First-principles data

Crystal & Symmetry & Case & Functional & Result & experiment \\
\hline
monoclinic Tl$_2$CdO$_2$Cl$_4$ & P2$_1$/m & - & r²SCAN+rVV10 & computed E$_g$ 1.70 eV & - \\
beta1-NiZn & P4/mmm & - & DFT-r2SCAN & heat of formation -0.25 eV per atom & - \\
ZnTe, doped with 10^18.85 cm⁻³ Li and 10^20.7 cm⁻³ S, grown at 770 °C with anion share 0.96 & - & - & VASP (PBEsol with hybrid band edges) & log10 of the hole concentration in cm⁻³ 18.31; decimal logarithm of the compensation charge density in cm⁻³ 18.34; supersaturation in energy terms 0.0540 eV & - \\
hexagonal ThNiCu & P$\bar{6}$m2 & - & DFT-r2SCAN & net magnetization 0.00 μB/atom & - \\
hexagonal SrCu$_2$ & P6/mmm & (10$\bar{1}$1) slab & DFT-PBE & WF 3.08 eV & - \\
monoclinic K$_3$SbO$_4$ & P2/c & - & DFT-r2SCAN & heat of formation -1.70 eV per atom & - \\
monoclinic Ag$_{11}$Sb & C2/m & (001) slab & DFT-r2SCAN & WF 4.37 eV & - \\
140 nm grain size Cu–0.1% Zr with Σ5(310) CSL boundaries & - & - & DFT-PBE & activation energy Q of the metal in the covered grain boundary 1.36 eV; E$_{segr}$ -1.80 eV & - \\
TmCu4Ag & F-43m & (111) surface & RPBE & E$_{ad}$ of H using RPBE -0.36 eV; CH$_3$ adsorption energy using the revised PBE functional of Hammer, Hansen and Nørskov 0.60 eV; RPBE adsorption energy of H relative to that of CH$_3$ -0.96 eV & - \\
body-centered cubic Ta & - & (211) slab & DFT-r2SCAN & WF 3.94 eV & work function = 4.352 eV (bcc, single crystal, (211) face) \\
hexagonal Ba$_2$ScGaO$_5$ & P6$_3$/mmc & - & DFT-r2SCAN & computed E$_g$ 2.62 eV & - \\
(111)-oriented ThRe2B2 surface & Fddd & - & RPBE & ΔE$_{ads}$ of undissociated N$_2$ at the RPBE level -1.33 eV & - \\
pre-perovskite PbTiO3 & I4/m & - & DFT-HSE06 & computed E$_g$^dir 3.45 eV & - \\
Mg15Os6Sb2H36 & P-3m1 & - & DFT-r2SCAN & net magnetization 0.00 μB/atom & - \\
monoclinic YZr$_3$N$_5$ & Cm & - & DFT-r2SCAN & crystal density 5.73 g cm⁻³; energy relative to competing phases 33 meV atom⁻¹; E$_{coh}$ 6.85 eV per atom & - \\
rhombohedral AuTh$_2$N$_2$H & R3m & - & r²SCAN+rVV10 & heat of formation -1.30 eV per atom & - \\
tetragonal BaNi$_2$B$_2$ & I4/mmm & - & DFT-r2SCAN & volume per atom 15.1 Å³ per atom & - \\
cubic HfRuGa$_3$ & Pm$\bar{3}$m & H$_\text{i}$ & DFT-r2SCAN & interstitial hydrogen binding energy -0.54 eV; relaxation volume of one H interstitial 3.7 Å^3; difference in total cell magnetic moment (with minus without one interstitial H atom) 0.00 Bohr magnetons & - \\
threefold F in HfO2, 3 nm on 1.45 nm of SiO2 with a dipole of −0.14 V & - & - & our DFT code (r²SCAN, Freysoldt) & binding energy E$_b$ 0.000 eV; common logarithm of the drift in threshold voltage in mV -0.473; log10 of the gate leakage current density in A/cm² -4.13; log₁₀ of the random telegraph noise (RTN) in µV 2.27 & - \\
trigonal Cu$_2$Al$_3$ & P$\bar{3}$m1 & (11$\bar{2}$0) slab & DFT-r2SCAN & γ$_{surf}$ 1.08 J m⁻² & - \\
3C-SiC:NV⁻ (side C, back C, strain ε = (+2%, +2%, 0%)) & - & - & r²SCAN energies of spin-polarised determinants & singlet energy relative to the triplet 0.054 eV & - \\
rhombohedral LaHfN$_2$ & R$\bar{3}$m & (10$\bar{1}$4) slab & RPBE & E$_{ad}$ of C using RPBE 2.86 eV & - \\
trigonal NbSiAs$_2$Te & P3m1 & - & r²SCAN+rVV10 & volume per atom 23.6 Å³ per atom & - \\
Hg2Cd3Cl10 & R-3m & (0001) surface, another cut & r²SCAN+rVV10 & γ$_{surf}$ 0.11 J m⁻² & - \\